Simulation summary

- InGaCl6, sheet: LDA mean 2D Young's modulus 23.65 N/m